Computed values

r²SCAN+rVV10 run on atomic O adsorbed on bare Pt(111), coverage 0.94 per nm² (remark: the program warned about an electronic state) finished: min. d(O–Pt), adsorbate O to surface Pt = 2.02 Å